Calculations on ScIn2GaO6 (space group R3) with HSE yield a calculated band gap of 4.25 eV. Calculations on Mn_{Ti} in TiTaC2 (space group R-3m) (1 in 7) with GGA-PBEsol yield a density of states within about 0.4 eV of the Fermi energy of 0.326 states/eV per atom, a near-E_F spin polarization of -3.14 %, a total spin moment per cell of 1.721 Bohr magnetons and a highest spin moment of any atom of 1.981 Bohr magnetons. With PBE+D3(BJ), we obtain for O_{i}[0] in TiMoS2Se2 (space group P-6m2) (24-atom cell, from the pure elements) an energy of formation of -1.66 eV. With r²SCAN, we obtain for Cd2HgSe2S (space group P3m1) a Voigt–Reuss–Hill shear modulus of 15.13 GPa, a Young's modulus (Voigt–Reuss–Hill average) of 41.49 GPa, a c11 of 78.97 GPa, a c12 of 43.24 GPa, a c13 of 38.53 GPa and a c33 of 84.59 GPa. With MS2, we obtain for TaSiC2 (space group P3m1) a formation energy of 0.19 eV/atom. Calculations on LuScSi2O7 (space group C2) with GGA-PBEsol yield an orientationally averaged electronic relative permittivity ε_r,∞ of 3.469 and a n_∞ (orientational average) of 1.863. Calculations on I_{i}[0] in BaSrPI (space group R3m) (28-atom cell, from the pure elements) with GGA-PBEsol yield an energy of formation of -0.03 eV. Calculations on a 2D sheet of indium(II) sulfide (InS) (space group P63/mmc) (3 layers) with PBE+D3(BJ) yield a harmonic mean of the directional hole effective masses of 3.521 mₑ. Calculations on a neutral H interstitial in GeC2Si5 (space group Amm2) (32-atom cell, from the pure elements) with GGA-PBEsol yield an energy of formation of 0.82 eV. Calculations on a sheet of WCSe (space group Pmn21) (2 layers) with PBE+D3(BJ) yield a mean nearest-neighbour distance of 2.049 Å, a thickness excluding van der Waals radii of 10.78 Å and an average interlayer spacing of 6.487 Å. With HSE06@PBE, we obtain for TaNbO5 (space group P21/m) a calculated lowest direct bandgap of 4.643 eV. With GGA-PBE, we obtain for Cu3AgO2 (space group R-3m) (remark: doubtful) a cell length a of 5.726 Å, a c lattice constant of 9.346 Å and an average distance from Ag to its 2 nearest neighbors of 2.303 Å.